1. (110) inverse Heusler Mn2CoAl surface (F-43m), film 8.0 angstroms in thickness: DFT-PBEsol (remark: doubtful) mean distance to the nearest neighbour 2.380 Å, distance between the film's outermost nuclei 6.286 Å, shortest distance between two atoms 2.292 Å
2. ZrSi2 (Cmcm), (001) surface, 5.5 Å film: DFT-PBEsol (remark: doubtful) density of states within about 0.2 eV of the Fermi level 0.477 states/eV per atom
3. (010) InGa2Sb3 surface (Imm2), film 6.7 angstroms in thickness: PBE+D3(BJ) ionization potential 4.6 eV
4. sinoite (disilicon dinitride oxide), (010)-oriented surface, film 5.5 angstroms in thickness: DFT-PBEsol electron affinity 3.2 eV
5. In3Al2GaP3As3 (Cm), (010) surface, 18.4 Å film: PBE0@PBE ionization potential 5.9 eV
6. (010) Ga2Al2P3As surface (Cm), film 9.8 angstroms in thickness: HSE06@PBE ionization potential 5.9 eV
7. (110) Cu4OS surface (P-43m), film 9.6 angstroms in thickness: PBE+U surface energy 0.5 J/m2
8. titanium tribromide (TiBr3) (R-3): PBE+D3(BJ) density of states within about 0.2 eV of the Fermi level 0.717 states/eV per atom, spin polarisation near the Fermi level 99.99 %, largest spin moment on one atom 0.852 μB
9. Cd2SSe (P3m1): revPBE+D3(BJ) calculated band gap 0.8 eV
10. (010) PtNiCu2 surface (C2/m), film 6.6 angstroms in thickness: DFT-PBEsol magnetic moment 0.1 μB/atom
11. InAlCTe (R3m): DFT-PBEsol density of states within about 0.2 eV of the Fermi level 0.269 states/eV per atom, mean Fermi velocity 7.435 10⁵ m/s
12. PtCu2 (I4/mmm), (001) surface, 9.8 Å film: DFT (LDA) (remark: doubtful: it includes the strain energy of another functional's geometry) surface energy 2.1 J/m2
13. NbW2S3Se3, neutral Se monovacancy (next to 3 W) in a sheet, 27 atoms per supercell: r2SCAN+SOC density of states within about 0.4 eV of the Fermi level 0.315 states/eV per atom
14. (11-20) In2AlP2As surface (P3m1), film 4.2 angstroms in thickness: DFT-PBE calculated band gap 1.9 eV
15. PtNiSi2, slab cut parallel to the (010) plane, ca. 12 Å thick, in the ordered crystal's own setting, outermost Pt sites occupied by Ir: DFT-PBE mean distance to the nearest neighbour 2.319 Å, height between the outermost atoms 10.44 Å, distance from a replaced site to the nearest atom of the rest of the film 2.320 Å
16. (001) NbPS surface (Immm), film 12.0 angstroms in thickness: DFT-PBE mean distance to the nearest neighbour 2.463 Å, distance between the film's outermost nuclei 10.77 Å, shortest distance between two atoms 2.269 Å
17. WSSe (R3m), sheet, 3 layers: DFT-PBE (remark: doubtful) electron affinity 5.1 eV
18. (0001) hexagonal close-packed germanium surface, film 10.0 angstroms in thickness: DFT-PBEsol calculated band gap 0.0 eV
19. HfTi3O8 (I-42m): PBE+U (remark: doubtful: it includes the strain energy of another functional's geometry) energy of mixing from HfO2 and TiO2 in the P42/nmc structure -11.65 meV/atom
20. CrMoCN (P3m1): DFT-PBE (remark: doubtful) density of states within about 0.2 eV of the Fermi level 0.509 states/eV per atom, mean Fermi velocity 3.961 10⁵ m/s, shear modulus (Hill average) 228.8 GPa, Young's modulus (Hill average) 560.3 GPa, elastic constant C11 573.0 GPa, elastic constant C12 193.3 GPa
21. SnSi4C5 (R3m): DFT-PBEsol lattice constant a 3.176 Å, lattice constant c 39.13 Å
22. Ru2NiSi6 (Immm), (100) surface, 5.8 Å film: DFT (r2SCAN) calculated band gap 0.0 eV
23. Al2SSe (P-6m2): MACE-MPA-0+D3(BJ) (machine-learned potential) shear modulus (Hill average) 22.54 GPa, Young's modulus (Hill average) 56.27 GPa, elastic constant C11 100.6 GPa, elastic constant C12 33.56 GPa, elastic constant C13 17.18 GPa, elastic constant C33 39.78 GPa
24. (11-20) LiCuPb surface (P63/mmc), film 9.3 angstroms in thickness: DFT-PBE calculated band gap 0.0 eV